1. CuYSe<sub>2</sub> in P2/m: DFT-PBEsol (remark: doubtful) relative permittivity ε<sub>r</sub> (electronic contribution, averaged over directions) 10.50, mean long-wavelength refractive index 3.241
2. B1 KI: DFT-PBEsol relative permittivity ε<sub>r</sub> (electronic contribution, averaged over directions) 2.949, mean long-wavelength refractive index 1.717, refractive index difference n<sub>e</sub> − n<sub>o</sub> 0.000; vs observed: electronic permittivity = 2.69 (NaCl type), refractive index = 1.6666 (B1, at 589 nm)
3. SrCa5HfO8 in Immm: DFT-PBEsol relative permittivity ε<sub>r</sub> (electronic contribution, averaged over directions) 3.671, mean long-wavelength refractive index 1.916
4. Ga<sub>2</sub>InBNP<sub>3</sub> in P1: DFT-PBEsol (remark: doubtful) relative permittivity ε<sub>r</sub> (electronic contribution, averaged over directions) 12.72, mean long-wavelength refractive index 3.567
5. Mg4ZnCdO6 in C2: DFT-PBEsol relative permittivity ε<sub>r</sub> (electronic contribution, averaged over directions) 4.001, mean long-wavelength refractive index 2.000
6. Na4SiCN4 in C2/m: DFT-PBEsol (remark: doubtful) relative permittivity ε<sub>r</sub> (electronic contribution, averaged over directions) 3.462, mean long-wavelength refractive index 1.861
7. ordered Y<sub>2</sub>Si<sub>1.5</sub>Ge<sub>0.5</sub>O<sub>7</sub> in P2<sub>1</sub>: DFT-PBEsol relative permittivity ε<sub>r</sub> (electronic contribution, averaged over directions) 3.567, mean long-wavelength refractive index 1.889
8. In2Si2O7 in C2/m: DFT-PBEsol relative permittivity ε<sub>r</sub> (electronic contribution, averaged over directions) 3.469, mean long-wavelength refractive index 1.863
9. GaInAg<sub>2</sub>GeO<sub>6</sub> in C2: DFT-PBEsol (remark: doubtful) relative permittivity ε<sub>r</sub> (electronic contribution, averaged over directions) 4.496, mean long-wavelength refractive index 2.120
10. ordered Mg<sub>1.5</sub>Zn<sub>0.5</sub>AgF<sub>5</sub> in Cm: DFT-PBEsol relative permittivity ε<sub>r</sub> (electronic contribution, averaged over directions) 2.500, mean long-wavelength refractive index 1.581
11. ZrAg<sub>3</sub>KS<sub>4</sub> in P-43m: DFT-PBEsol relative permittivity ε<sub>r</sub> (electronic contribution, averaged over directions) 5.060, mean long-wavelength refractive index 2.249, refractive index difference n<sub>e</sub> − n<sub>o</sub> 0.000
12. monoclinic Ga2SSeTe in #9: SG4 relative permittivity ε<sub>r</sub> (electronic contribution, averaged over directions) 7.212, mean long-wavelength refractive index 2.686